## cubic double perovskite Sr₂AlNbO₆, +1.6% axial strain in the [110] direction
HSE06+BSE results
lowest direct exciton binding energy: 0.701 eV
index of refraction at 589 nm (excitons included): 2.196